* LaRh2O6 (P-31m), +2.4% biaxial strain parallel to (10-10): HSE06 net magnetization 0.33 μB per atom